Calculated properties

Within hybrid DFT (HSE06), an aluminum substitutional on hafnium complexed with a nitrogen substitutional on oxygen in hafnium oxide (HfO2) (Pca2_1) (charge +1, spin 1/2, on the O site with 3 Hf at a mean 2.10 Å, about C1 symmetry, nucleus: Hf with 6 O at 2.03 to 2.20 Å and 1 N at 2.34 Å, 2.34 Å from the atom with the most spin) (remark: the electron may be partly the host's own; the isotropic part lacks core polarization) is found to have a ¹⁷⁷Hf HFC principal value Aii (lowest in magnitude) of -14.3 MHz, a ¹⁷⁷Hf HFC principal value Aii (second largest in magnitude) of -14.4 MHz and a ¹⁷⁷Hf A-tensor eigenvalue of largest magnitude of -16.2 MHz.